W substituting for Al at the metastable form of the coincidence interface of RuAl(110) with O-terminated α-quartz SiO2(0001), substituting for Al 2.8 Å from the interface plane, one solute atom per 1.26 nm², matched at 10:6 surface cells, rotated by 0°, SiO2 strained by 1.1% and -1%
functional: r2SCAN meta-GGA
remark: not checked against measurements; an idealized interface, with no sites tried inside the SiO2; the partner has distorted; the clean interface may be only metastable; may not be fully relaxed; the host has moments that may be an artifact; the interface was relaxed in a higher electronic state
solute segregation energy, referenced to a substitutional site in bulk RuAl (negative values favour segregation): 0.74 eV